Simulation summary

## Si-O cleavage by aqueous HO<sub>2</sub>⁻ (O-O bond preserved) in a Si(OSiH<sub>3</sub>)F<sub>2</sub>-OSiH<sub>3</sub> cluster representing SiO<sub>2</sub>, 3 further explicit waters, etchant at 1 mol/L, an alternative to the lowest path found, associative path
LC-ωPBE-D3(BJ)/SMD//B3LYP-D4 results
remark: this method missed its lab check; rough, as a constrained structure stands in for a saddle
activation free energy at 25 °C (largest rise from the reactants or any earlier minimum): 69.8 kJ/mol

## amorphous In-Ga-Zn-O (In:Ga:Zn = 5:1:6), In atom (bonded to 5 O; to 6 O without the defect; 2.27 Å from the defect) at an O vacancy holding one H (charge +1; as H on metal; the missing O was bonded to 4 In; nearest metals In at 1.9 Å, In at 2.3 Å, In at 2.3 Å, In at 2.4 Å and In at 3.8 Å)
HSE06 on r²SCAN geometries results
remark: such values missed their lab check, which had only other elements; a learned potential made the glass
C_Q (e²qQ/h) of ¹¹⁵In: 192 MHz

## amorphous In-Ga-Zn-O (In:Ga:Zn = 10:1:1), O atom (of a hydroxyl; neighbours In at 2.24 Å (which has 6 O), In at 2.28 Å (6 O), In at 2.36 Å (6 O); H at 0.974 Å; 0.97 Å from the defect) at interstitial H (charge +1; as a hydroxyl; nearest metals In at 2.5 Å, In at 2.6 Å, In at 2.7 Å, In at 2.9 Å and In at 3.1 Å), 1 eV broadening, energy scale calibrated to ZnO's measured peak
r²SCAN with half a core hole results
remark: not checked against measurements; a learned potential made the glass; includes a lasting rearrangement of the glass
O K-edge peak absorption cross section (single peak): 1.25 Mb

## the gas-phase reaction SiEt(NMe2)3 → SiH(NMe2)3 + C2H4
PBE0-D3(BJ) results
remark: not checked against measurements
single-step enthalpy barrier at 298 K: 351.8 kJ/mol
ΔS^‡ for one step at 298 K, 1 bar: -29 J/(mol K)

## TiAl<sub>3</sub> (space group I4/mmm, No. 139), unsupported Ø 0.65 nm nanowire with [100] axial orientation, made, D022 structure, 8 atoms per repeat, as Al6Ti2
r²SCAN results
remark: magnetic here, unlike the bulk, perhaps spuriously
largest local magnetic moment on any atom: 1.31 μ_B
minimum local magnetic moment (negative if antiparallel to the largest): -0.04 μ_B
summed site magnetic moments Σm_i per 8-atom cell: 1.29 μ_B

## aqueous hydrolysis of the silicon–nitrogen bond by H2O in silicon nitride modeled as the Si(NHSiH<sub>3</sub>)F<sub>2</sub>-NHSiH<sub>3</sub> cluster, 3 further explicit waters, in pure water, associative path
ωB97M-V/SMD//B3LYP-D4 results
remark: this method missed its lab check; in ωB97M-V/SMD it lies below a neighboring minimum, so is no barrier from that side
G<sub>rel</sub> of the 2nd TS (H transfer, 25 °C, reference: reactants at infinite separation): 31.8 kJ/mol
Gibbs free energy of TS3 (H transfer) relative to the separated reactants at 25 °C: 31.4 kJ/mol

## hydroxylated ZrO<sub>2</sub> (monoclinic) (-111), 4.5 bridging OH/nm^2, reaction O-H* + Zr(NMe2)4 → O-Zr(NMe2)3* + HNMe2 (first ligand exchange), 1.33 nm² cell
RPBE//r²SCAN+rVV10 results
remark: not checked against measurements
adsorption energy prior to reaction, negative for binding: 0.74 eV
ΔE<sub>rxn</sub> from the separated reactants to the separated products: -0.17 eV
reaction energy for the lowest-energy site found, between separated reactants and separated products: -0.88 eV
reaction energy ΔE, separated reactants → adsorbed products (before desorption): 0.40 eV
desorption energy of the gaseous product: -0.57 eV

## HfO<sub>2</sub> in the polar orthorhombic Pca2_1 structure with Al replacing 3.12% and Gd replacing 3.12% of the cations, charge-balanced by vacancies on 1.56% of the O sites, stress-free, one quasi-random Hf30AlGdO63 cell
HSE06 on r²SCAN+rVV10 geometries results
remark: not checked against measurements; 4f levels left out
calculated band gap (counting any defect levels): 5.40 eV

## C49 HfSi<sub>2</sub>
rev-vdW-DF2 results
remark: not checked against measurements
Gibbs formation energy at 200 °C, harmonic phonons: -0.546 eV atom⁻¹
Gibbs formation energy at 300 °C, harmonic phonons: -0.544 eV atom⁻¹
Gibbs formation energy at 400 °C, harmonic phonons: -0.542 eV atom⁻¹

## a stack of SiO2 on Si(001) under 1.5% biaxial compression, interface 2
r²SCAN results
remark: one small model of the interface; the same calculation in HSE06 missed its lab check
valence-band offset between Si and amorphous SiO<sub>2</sub>, positive when the Si VBM is higher: 3.58 eV
conduction band offset (CBO) of amorphous SiO<sub>2</sub> relative to Si, positive if the amorphous SiO<sub>2</sub> CBM is higher: 2.21 eV

## a free-standing (001) film of 6 cation layers cut from tetragonal (P42/nmc) HfO2, indexed on a 3.6 × 3.6 × 5.2 Å cell, with 3 H2O taken up on each face per 25 Å² cell
LDA on r²SCAN+rVV10 geometries results
remark: the same calculation in r2SCAN+rVV10 missed its lab check; the film left that phase as it relaxed, and what it became depends on the search
ΔE<sub>ads</sub> per H<sub>2</sub>O vs. the bare slab (exothermic if negative): -1.629 eV

## gaseous CoH2Cl⁻, quartet, anion of: chlorodihydridocobalt
ωB97X-D3(BJ) results
harmonic wave number ν̃ of vibration 1 of 6 in order of increasing energy: 295 cm^-1
harmonic wave number ν̃ of vibration 2 of 6 in order of increasing energy: 337 cm^-1
harmonic wave number ν̃ of vibration 3 of 6 in order of increasing energy: 433 cm^-1
harmonic wave number ν̃ of vibration 4 of 6 in order of increasing energy: 537 cm^-1
harmonic wave number ν̃ of vibration 5 of 6 in order of increasing energy: 1349 cm^-1
harmonic wave number ν̃ of vibration 6 of 6 in order of increasing energy: 1422 cm^-1

## otherwise passivated Si(001)-(2×1):H surface, reaction GeH3Cl(g) → GeH3* + Cl* (dissociative adsorption) at the two atoms of one dimer (bare Si and bare Si), 2.36 nm² cell
r²SCAN+rVV10 results
remark: its k-points omit Γ, so the gap may be too wide
energy of the slab's highest occupied state with respect to vacuum prior to reaction: -5.15 eV
slab LUMO energy relative to vacuum before the reaction step: -3.98 eV

## tungstenite (WS<sub>2</sub>) (space group P6<sub>3</sub>/mmc, No. 194), K atom occupying a W lattice site
r²SCAN+rVV10 with HSE06 band edges results
remark: not converged with the cell's size
(0/-1) thermodynamic transition level above the valence band edge: 0.37 eV
(0/-1) thermodynamic transition level below the conduction band edge: 1.21 eV

## the gas-phase reaction NH3 + Si(OH)3(Si(OH)3) → SiH(OH)3 + Si(OH)3(NH2), second reactant: a molecular model of an oxygen vacancy, which is an Si-Si bond; surface modeled: silica
ωB97X-D3(BJ) results
change in entropy from reactants to products at 298 K and 1 bar: 35.2 J/(mol K)
zero-point energy correction to the reaction enthalpy: -1.8 kJ/mol

## GaN(10-10) surface terminated by one NH<sub>2</sub> per top-layer Ga and one H per top-layer N, reaction N-H* + SiMe3(NMe2) → N-SiMe3* + HNMe2 (first ligand exchange), 0.99 nm² cell
transition-state theory on HSE06-D3(BJ)//r²SCAN+rVV10 results
remark: r2SCAN+rVV10 missed its lab check on barriers
log10[k(100 °C)/s⁻¹], starting from the adsorbed state: -10.7
log10[k(200 °C)/s⁻¹], starting from the adsorbed state: -5.7
log10[k(300 °C)/s⁻¹], starting from the adsorbed state: -2.5
log10[k(400 °C)/s⁻¹], starting from the adsorbed state: -0.2